First-principles data

ordered CdSe$_{0.5}$Te$_{0.5}$ (R$\bar{3}$m), (0001) biaxial strain, ε$_{∥}$ = +2.4%, ε$_{⊥}$ = 0 by GGA-PBEsol -> density of states within about 0.2 eV of the Fermi energy 0.355 states/eV per atom, average Fermi velocity 4.239 10⁵ m/s, strain energy 10.82 meV atom⁻¹, average of the two in-plane principal stresses (tension taken as positive) 2.956 GPa
AsIn$_{2}$P$_{2}$Sc (P$\bar{6}$m2) by optB88-vdW -> density of states within about 0.2 eV of the Fermi energy 0.130 states/eV per atom
Al$_{2}$Ni (P$\bar{3}$m1), (0001) biaxial strain, ε$_{∥}$ = +1.5%, ε$_{⊥}$ = 0 by AM05 -> density of states within about 0.2 eV of the Fermi energy 0.433 states/eV per atom
NbRu$_{3}$Ta$_{2}$ (P4/mmm) by revPBE -> density of states within about 0.2 eV of the Fermi energy 0.741 states/eV per atom
ordered NaMg$_{0.5}$Cd$_{0.5}$ (P6$_{3}$/mmc) by DFT-LDA -> density of states within about 0.2 eV of the Fermi energy 0.502 states/eV per atom
C$_{3}$Ge$_{5}$ (P3m1), under 4 GPa pressure by r²SCAN -> density of states within about 0.2 eV of the Fermi energy 0.304 states/eV per atom
CMoNNb (R3m) by DFT-LDA -> density of states within about 0.2 eV of the Fermi energy 0.387 states/eV per atom, average Fermi velocity 5.236 10⁵ m/s
P$_{3}$Sc$_{2}$Tl (P$\bar{6}$m2), under 5 GPa pressure by LDA (VWN) (remark: doubtful) -> density of states within about 0.2 eV of the Fermi energy 0.288 states/eV per atom
CoCuLa$_{2}$Sb$_{4}$ (P$\bar{4}$m2), biaxially strained by -1.5% in the (001) plane by GGA-PBEsol -> density of states within about 0.2 eV of the Fermi energy 0.717 states/eV per atom, DOS spin polarization near E$_{F}$ -31.10 %, strain energy 3.804 meV atom⁻¹, average of the two in-plane principal stresses (tension taken as positive) -1.598 GPa
N$_{4}$Nb$_{2}$TaTi (P4/mmm), under 1.5 GPa pressure by r²SCAN -> density of states within about 0.2 eV of the Fermi energy 0.430 states/eV per atom
rock-salt LaTe (Fm-3m) by r²SCAN -> density of states within about 0.2 eV of the Fermi energy 0.685 states/eV per atom, average Fermi velocity 6.584 10⁵ m/s, modulus of rigidity (Hill average) 23.34 GPa, Young's modulus E in the Hill approximation 61.90 GPa, C$_{11}$ 146.4 GPa, C$_{12}$ 15.90 GPa
TaW$_{2}$Zr (P2/m) by GGA-PBEsol -> density of states within about 0.2 eV of the Fermi energy 1.084 states/eV per atom, average Fermi velocity 4.419 10⁵ m/s
GeHfN$_{2}$ (C2/m) by r²SCAN -> density of states within about 0.2 eV of the Fermi energy 0.098 states/eV per atom
Ag$_{2}$Al$_{2}$Cu (I4/mmm) by GGA-PBE -> density of states within about 0.2 eV of the Fermi energy 0.194 states/eV per atom
1T-titanium(IV) selenide, biaxially strained by -1.5% in the (0001) plane by r²SCAN -> density of states within about 0.2 eV of the Fermi energy 0.261 states/eV per atom, average Fermi velocity 4.317 10⁵ m/s
fluorite-type tin(IV) oxide (Fm$\bar{3}$m) by vdW-DF-C09 (remark: doubtful) -> density of states within about 0.2 eV of the Fermi energy 0.021 states/eV per atom
PtTe (R$\bar{3}$m), biaxially strained by +1% in the (0001) plane by DFT-LDA -> density of states within about 0.2 eV of the Fermi energy 0.496 states/eV per atom, average Fermi velocity 7.917 10⁵ m/s
FeB-type titanium monosilicide by LDA (VWN) -> density of states within about 0.2 eV of the Fermi energy 0.301 states/eV per atom
Ba$_{2}$O$_{6}$PbSn (P4/mmm), uniaxially strained by +1% along [110], zero transverse strain by GGA-PBEsol (remark: doubtful: the average over energy may be far from the value at the Fermi level itself, and can even change the other way) -> density of states within about 0.2 eV of the Fermi energy 0.225 states/eV per atom
LuNi$_{4}$Si$_{4}$Y (C2/m), biaxially strained by +0.75% in the (001) plane by WC -> density of states within about 0.2 eV of the Fermi energy 0.617 states/eV per atom
Ge$_{2}$MgSc (Amm2) by GGA-PBEsol -> density of states within about 0.2 eV of the Fermi energy 0.453 states/eV per atom, average Fermi velocity 4.372 10⁵ m/s
ScCu2 (I4/mmm), at 5 GPa by GGA-PBE -> density of states within about 0.2 eV of the Fermi energy 0.384 states/eV per atom, average Fermi velocity 5.031 10⁵ m/s
MoZrN2 (P4/mmm), on the lattice of HfZrN2 by revPBE -> density of states within about 0.2 eV of the Fermi energy 0.752 states/eV per atom, average Fermi velocity 4.531 10⁵ m/s
Ni (Fm-3m) by GGA-PBEsol -> density of states within about 0.2 eV of the Fermi energy 1.639 states/eV per atom, average Fermi velocity 2.905 10⁵ m/s, DOS spin polarization near E$_{F}$ -79.15 %, modulus of rigidity (Hill average) 108.8 GPa, Young's modulus E in the Hill approximation 282.1 GPa, C$_{11}$ 320.1 GPa [experiment: shear modulus = 80 GPa, Young's modulus = 210 GPa (approximate), C11 = 250.8 GPa (fcc, single crystal, 300 K, adiabatic)]